Simulation summary

Calculations on Si3CSn2 in Imm2, no. 44 with DFT (PBEsol) yield a near-Fermi-level density of states (DOS, window half-width ≈ 0.4 eV) of 0.252 states/eV per atom and a maximum zone-centre vibrational frequency of the computational cell of 494.1 cm⁻¹.
Calculations on In2CdY in C2/m, no. 12 with hybrid DFT (HSE06) yield a near-Fermi-level density of states (DOS, window half-width ≈ 0.4 eV) of 0.313 states/eV per atom.
With optB86b-vdW, we obtain for NiPt3 in R-3m a near-Fermi-level density of states (DOS, window half-width ≈ 0.4 eV) of 1.476 states/eV per atom, a spin polarization near EF of -25.02 % and a largest local magnetic moment (spin contribution) of 0.587 μB.
Calculations on TaNi2 in Cmcm (on the lattice of TaPt2) with DFT (LDA) yield a near-Fermi-level density of states (DOS, window half-width ≈ 0.4 eV) of 0.553 states/eV per atom.
Calculations on Ca2Al3SnGe4 in Cm with hybrid DFT (HSE06) yield a near-Fermi-level density of states (DOS, window half-width ≈ 0.4 eV) of 0.186 states/eV per atom.
With DFT (r2SCAN), we obtain for ZrSc3Mo6Cr2 in R3m a near-Fermi-level density of states (DOS, window half-width ≈ 0.4 eV) of 0.966 states/eV per atom.
With DFT (PBEsol), we obtain for Sn4PtPd2 in C2/m, no. 12 a near-Fermi-level density of states (DOS, window half-width ≈ 0.4 eV) of 0.355 states/eV per atom, a G_VRH of 38.41 GPa, a polycrystalline Young's modulus (Hill) of 103.7 GPa, a maximum zone-centre vibrational frequency of the computational cell of 197.5 cm⁻¹, a Pd3Sn4–Pt3Sn4 mixing energy (C2/m endmembers as reference) of -20.36 meV atom⁻¹ and a Poisson's ratio (Voigt–Reuss–Hill average) of 0.350.
Calculations on Zn2Hg3Mg3O8 in P4mm, no. 99 with DFT (PBEsol) yield a near-Fermi-level density of states (DOS, window half-width ≈ 0.4 eV) of 0.077 states/eV per atom.
Calculations on Al6Pt4RhNi in I4/mmm, no. 139 with revTPSS yield a near-Fermi-level density of states (DOS, window half-width ≈ 0.4 eV) of 0.369 states/eV per atom.
Calculations on Cr4Ni in Fmmm with DFT (PBEsol) yield a near-Fermi-level density of states (DOS, window half-width ≈ 0.4 eV) of 0.922 states/eV per atom.
With HISS, we obtain for GaInY2Se in Cm, no. 8 a near-Fermi-level density of states (DOS, window half-width ≈ 0.4 eV) of 0.167 states/eV per atom and an Y2Ga2Se–Y2In2Se mixing energy (R-3m endmembers as reference) of 12.87 meV atom⁻¹.
With hybrid DFT (HSE06), we obtain for CrMoVW in P4mm, no. 99 a near-Fermi-level density of states (DOS, window half-width ≈ 0.4 eV) of 0.442 states/eV per atom and a WMo2Cr–WV2Cr mixing energy (P4mm endmembers as reference) of -48.04 meV atom⁻¹.
With DFT (PBEsol), we obtain for Hf6C in P-31m a near-Fermi-level density of states (DOS, window half-width ≈ 0.4 eV) of 0.821 states/eV per atom, a G_VRH of 71.06 GPa, a polycrystalline Young's modulus (Hill) of 179.3 GPa, a second-order elastic constant C11 of 221.2 GPa, a second-order elastic constant C12 of 68.14 GPa and a second-order elastic constant C13 of 82.12 GPa.
Calculations on AgMgTi4Zr6 in I4/mmm, no. 139 with optB86b-vdW yield a near-Fermi-level density of states (DOS, window half-width ≈ 0.4 eV) of 1.193 states/eV per atom.
With N12, we obtain for Nb8AsP7 in Cmm2, no. 35 (external pressure of 6 GPa) a near-Fermi-level density of states (DOS, window half-width ≈ 0.4 eV) of 0.221 states/eV per atom.
Calculations on Zn3VNb2Ti6 in Cmmm, no. 65 (+1.2% biaxial strain parallel to (001)) with DFT (PBEsol) yield a near-Fermi-level density of states (DOS, window half-width ≈ 0.4 eV) of 1.268 states/eV per atom, an E(ε) − E(0) of 2.374 meV atom⁻¹ and an average in-plane stress (tensile positive) of 1.888 GPa.